{"compound": "Pd2PtGa8", "space_group": "C2/m", "method": "r2SCAN", "real relative permittivity (n² − k²) at 633 nm": -12, "Im(ε) at 633 nm": 27}
{"compound": "Co4MgSc", "space_group": "F-43m", "method": "r2SCAN", "average partial charge on scandium by Bader partitioning [e]": 1.48, "average partial charge on magnesium by Bader partitioning [e]": 1.56, "average partial charge on cobalt by Bader partitioning [e]": -0.76}